Computed values

| compound | symmetry | theory | volume per atom [A^3/atom] |
|---|---|---|---|
| Ag$_{2}$NaInI$_{4}$ | #10 | PBEsol | 31.2 |
| Sc$_{2}$Rh$_{2}$TeS | #115 | r²SCAN+D3(BJ)-ATM | 18.8 |